Crystal; Symmetry; Case; Method; Result
Zr3Al6Ge; Cmmm; -; r2SCAN; "shear modulus 65 GPa; Young's modulus 160 GPa"
tetragonal Ti2FeCo3GaGe; P4/nmm; (101) facet; r2SCAN; surface energy 2.46 J/m²
tetragonal HfPd2Au; I4/mmm; -; r2SCAN; volume 16.5 Å³ per atom
trigonal Ca4Zn4As2Te3Se2; P-3m1; -; r2SCAN+rVV10; bulk modulus 43 GPa
tetragonal lithium aluminum disulfide; P-4m2; (113) facet; r2SCAN+rVV10; surface energy 0.81 J/m²
rhombohedral TlGa12As13; R3; -; r2SCAN; "shear modulus 45 GPa; Young's modulus 111 GPa"
Sc3Zr2Pt3; P63/mcm; -; r2SCAN; formation energy -1.01 eV per atom
FeB-type zirconium monogermanide; -; (211) facet; r2SCAN; surface energy 1.49 J/m²